Simulation summary

crystal & system & theory & remark & Pt-Si distance (new bond in the first product) [Å] & Pt-Si Mayer bond order (new bond in the first product) & Hirshfeld charge on the Pt in the first product [e] \\
\hline
vapor-phase silylation Pt(acac)2 + SiHCl3 → Pt(SiCl3)(acac) + Hacac & Hacac: acetylacetone (enol), acac: acetylacetonate & ωB97X-D3(BJ) & an atom bridges the metal and another atom in the product & 2.18 & 1.24 & 0.21 \\